First-principles data

Crystal  System  Method  Remark  Ir 4f7/2 binding energy (referenced to the Fermi level, calibrated to one measured line) [eV]  Ir 4f7/2 chemical shift referenced to the substrate's own Ir 4f7/2 line [eV]
p(2×2)-O/Ir(111) (0.25 ML, fcc hollow)  surface Ir atom (bonded to 9 Ir, and to I of the adsorbate; 1.2 Å below the adsorbate-free surface's top heavy atom; one of 5 alike) beside reacted TiI4 (split into I3Ti (on Ir and O) and I (on Ir)), θ = 0.98 nm⁻²  PBEsol ΔSCF on r²SCAN+rVV10 geometries  its lab check passed, but had no case like this; other products may be lower  60.45  -0.35